Simulation summary

Compound	Space group	Case	Method	Result
LiYZnAs2	P3m1, No. 156	-	DFT (r2SCAN)	r2SCAN high-frequency relative permittivity 12.31
Cu3VTe4	P-43m	-	hybrid DFT (HSE06)	theoretical direct band gap 1.40 eV; D_calc 5.85 g cm⁻³; energy above the convex hull of competing phases 57 meV per atom
ScPtAs	F-43m, No. 216	-	Meep, on r2SCAN	wire-grid polarizer extinction ratio at 365 nm 32.3 dB; optical transmission through the wire-grid polarizer (WGP) at 365 nm 64 %
AgSe	Pa-3, No. 205	-	DFT (r2SCAN)	G 5 GPa; Young's modulus E 14 GPa
Mg3Ti2AlB12	P6mm	-	DFT (r2SCAN)	magnetization M 0.00 μ_B/atom
YThBi3Te	P4/nmm, No. 129	no spin	r2SCAN+rVV10	E_form -0.94 eV/atom
Ti8NbGa2SbH3	P4/mmm, No. 123	-	DFT (PBEsol)	E_form -0.45 eV/atom
Ag2Be5S6	P-4m2, No. 115	-	hybrid DFT (HSE06)	magnetization M 0.00 μ_B/atom